- Bi8PdRh3 [C2/m]: r²SCAN density 11.53 g/cm³, mean distance to the nearest neighbour 2.893 Å, lattice constant a 9.530 Å, lattice constant b 9.538 Å, lattice constant c 7.028 Å, β of the conventional cell 109.7 °
- monoclinic Ba6Sn2PbGe3 [C2, monoclinic]: r²SCAN density 5.565 g/cm³, mean distance to the nearest neighbour 3.197 Å, lattice constant a 10.53 Å, lattice constant b 12.34 Å, lattice constant c 6.958 Å, β of the conventional cell 101.1 °
- monoclinic YAgSe2 [C2/m, monoclinic]: HSE density 5.579 g/cm³, mean distance to the nearest neighbour 2.705 Å, lattice constant a 15.59 Å, lattice constant b 4.192 Å, lattice constant c 7.215 Å, β of the conventional cell 116.4 ° [experimental value: YAgSe2 (orthorhombic, AgErSe2 type, P212121): density = 5.79 g/cm³ (X-ray density)]
- trigonal CdCl2 [P3m1, trigonal]: r2SCAN+D3(BJ) density 4.087 g/cm³, mean distance to the nearest neighbour 2.639 Å, lattice constant a 3.838 Å, lattice constant c 17.52 Å, mean distance from the Cl site to its 3 nearest neighbours 2.639 Å [experimental value: CdCl2 (C19, R-3m): density = 4.047 g/cm³]